crystal & symmetry & method & result \\
\hline
intermetallic ScBe₂ & Fd3̄m, #227 & DFT-r2SCAN & heat of formation -0.10 eV per atom \\
intermetallic ScCoIn₂ & Cmcm, #63 & DFT-r2SCAN & shear modulus G 44 GPa; Young's modulus (Y) 113 GPa \\
KCaMoF5 & Pmmm & DFT-HSE06 & maximum atomic magnetic moment μ_max 2.01 μB; volume magnetization μ_0M 0.00 T; FM stabilisation energy against the most favourable competing order -88 meV per magnetic atom \\
LiFe₂Pd₆Ge₄ (lithium iron palladium germanide) & P6/mmm, #191 & DFT-r2SCAN & net spin moment 0.00 μB/atom \\